r2SCAN meta-GGA predicts that tetragonal PuS2 (No. 129) has a nearest neighbours (S–S) of 2.80 Å and a nearest neighbours (Pu–S) of 2.89 Å.

r2SCAN meta-GGA gives tetragonal Au12Ag3Sb (No. 123) an electrons per atom (filled shells, Sb 5p) of 3.5 and a band centre from the Fermi level (filled shells, Sb 5p) of -4.15 eV.

r2SCAN meta-GGA gives orthorhombic Ni6Sr3As2P4 (No. 71) a mean Bader charge (Sr) of 1.42 e, a mean Bader charge (Ni) of 0.06 e, a mean Bader charge (As) of -0.72 e and a mean Bader charge (P) of -0.79 e.

r2SCAN+U gives triclinic MnCo3La4O12 (No. 2) a volume of 11.7 Å³/atom.

r2SCAN meta-GGA gives tetragonal Co8Fe (No. 139) a states at the Fermi level of 0.72 per eV per atom.

r2SCAN meta-GGA gives orthorhombic Pt3IrLa4 (No. 25) a nearest neighbours (La–Ir) of 2.90 Å, a nearest neighbours (Pt–Pt) of 3.00 Å and a nearest neighbours (La–Pt) of 3.04 Å.

r2SCAN+rVV10 shifted to the HSE06 gap predicts that triclinic Tl3SbS4 (No. 2) has a refractive index at long wavelengths of 2.75, an electronic permittivity of 7.56, a refractive index at 589 nm of 3.10, a birefringence at long wavelengths of 0.061, a birefringence at 589 nm of 0.151 and an onset of direct absorption at 1 per μm of 2.28 eV.

r2SCAN meta-GGA predicts that tetragonal Cu2SrTl2F7 (No. 139) has a volume of 15.1 Å³/atom.

r2SCAN meta-GGA predicts that tetragonal ZnIr2Ti3 (No. 123) has a plasma frequency of 4.65 eV, a rms Fermi velocity of 3.77 ×10⁵ m/s, a resistivity times mean free path of 8.98 ×10⁻¹⁶ Ω m², a lowest plasma frequency of 3.00 eV, a highest plasma frequency of 5.29 eV and a resistivity times mean free path along best axis of 7.07 ×10⁻¹⁶ Ω m².

r2SCAN+rVV10 gives monoclinic Li2CsICl2 (No. 11) a formation energy of -1.94 eV/atom.

r2SCAN+SOC gives orthorhombic ZnLuCsSe3 (No. 63) a valence spin splitting of 0.00 meV, a valence spin splitting coefficient α of 0.00 eV Å, a conduction spin splitting of 0.00 meV and a conduction spin splitting coefficient α of 0.00 eV Å.

r2SCAN+rVV10 gives cubic N2H8PtI6 (No. 225) a nearest neighbours (N–H) of 1.03 Å and a nearest neighbours (Pt–I) of 2.68 Å.

r2SCAN meta-GGA gives V2FeNi5 (Pbam) a mean Bader charge (V) of 1.09 e, a mean Bader charge (Fe) of -0.01 e and a mean Bader charge (Ni) of -0.44 e.

r2SCAN meta-GGA predicts that tetragonal Mn2B has an interband ε2 (0.5 eV) of 46, an interband ε2 (0.75 eV) of 45, an interband ε2 (1 eV) of 39, an interband ε2 (1.25 eV) of 40, an interband ε2 (1.5 eV) of 31 and an interband ε2 (2 eV) of 29.

r2SCAN+U gives orthorhombic CeCsCl4 (No. 63) a formation energy of -2.55 eV/atom.

r2SCAN meta-GGA gives orthorhombic Ta4GeC2 (No. 63) a mean Bader charge (Ta) of 1.36 e, a mean Bader charge (Ge) of -1.38 e and a mean Bader charge (C) of -2.02 e.

r2SCAN meta-GGA gives orthorhombic ThO2 (No. 62) a mean Bader charge (Th) of 2.75 e and a mean Bader charge (O) of -1.38 e.

r2SCAN meta-GGA gives monoclinic AlPd2Y2 (No. 15) a colour CIELAB (L*) of 81, a colour CIELAB (a*) of -1, a colour CIELAB (b*) of 15 and a colour CIELAB (C*) of 15.

r2SCAN+U gives trigonal FeBi2Ba3O9 (No. 164) an electrons per atom (filled shells, Fe 3d) of 5.6, a band centre from the Fermi level (filled shells, Fe 3d) of -6.62 eV, an electrons per atom (filled shells, O 2p) of 5.1 and a band centre from the Fermi level (filled shells, O 2p) of -3.08 eV.

r2SCAN meta-GGA gives tetragonal GaNi12Mn3 (No. 123) a magnetisation of 1.14 T and a spin polarisation at Fermi level of -36 %.

r2SCAN+U shifted to the HSE06 gap predicts that hexagonal NiBe3KF9 (No. 188) has an onset of direct absorption at 1 per μm of 7.21 eV, a theoretical onset above band gap of 0.40 eV, an onset of direct absorption at 10 per μm of 8.71 eV, a direct absorption at 589 nm of 0.00 per μm and an efficiency of an ideal solar cell 0.5 μm thick by direct absorption of 0.0 %.

r2SCAN meta-GGA predicts that orthorhombic CrMo2W3 (No. 65) has a plasma frequency of 5.49 eV, a rms Fermi velocity of 5.78 ×10⁵ m/s, a resistivity times mean free path of 10.3 ×10⁻¹⁶ Ω m², a lowest plasma frequency of 5.29 eV, a highest plasma frequency of 5.66 eV and a resistivity times mean free path along best axis of 9.75 ×10⁻¹⁶ Ω m².

r2SCAN meta-GGA predicts that orthorhombic TiZrO4 (No. 18) has a distance to the next valence band of 0.00 eV.

r2SCAN meta-GGA gives SrY3Pt8 (P3m1) a mean Bader basin volume (Sr) of 16.1 Å³, a mean Bader basin volume (Y) of 14.9 Å³ and a mean Bader basin volume (Pt) of 21.0 Å³.

r2SCAN meta-GGA gives tetragonal GaIn3Rh4 (No. 123) a permittivity at 633 nm (ε1) of 0.47 and a permittivity at 633 nm (ε2) of 14.

r2SCAN meta-GGA gives MgSi (Cmcm) an interband ε2 (3 eV) of 32 and an interband ε2 (5 eV) of 6.9.

r2SCAN meta-GGA gives tetragonal Pt4Ca2P3 (No. 119) a reflectance (450 nm) of 37 %, a reflectance (550 nm) of 44 %, a reflectance (633 nm) of 47 % and a reflectance (650 nm) of 48 %.

r2SCAN+rVV10 predicts that tetragonal Pb2CsCl5 has a band centre from the valence band top (filled shells, Cl 3p) of -1.42 eV.

HSE06 hybrid DFT predicts that trigonal Au2SrBaP2 (No. 164) has a theoretical band gap with spin-orbit coupling of 0.00 eV.

r2SCAN meta-GGA gives tetragonal Ag2CuMg (No. 139) a shear modulus of 30.5 GPa, a Young's modulus of 82.6 GPa, a Poisson ratio of 0.35, a density of 7.89 g/cm³, a hydrostatic bulk modulus of 94.4 GPa and a universal anisotropy index of 3.0.

r2SCAN+rVV10 predicts that C6H24Br2N4O2 (P21/c) has a hole mass (along b) of 1.6 m_e, a hole mass (at 4° from a) of 2.5 m_e and a hole mass (at 4° from the normal to the ab plane) of 12 m_e.

r2SCAN+rVV10 predicts that C16H12F3NO4 (P-1) has an electron mass (along c) of 2.4 m_e and an electron mass (at 14° from a) of 4.6 m_e.